Simulation summary

| compound | case | method | remark | barrier height for (1 0 0) in-plane migration [eV] |
|---|---|---|---|---|
| ZrO2 (zirconia) | interstitial Au (Au_i) diffusion, monoclinic, +3 charge state | r2SCAN meta-GGA | this method missed its lab check | 3.72 |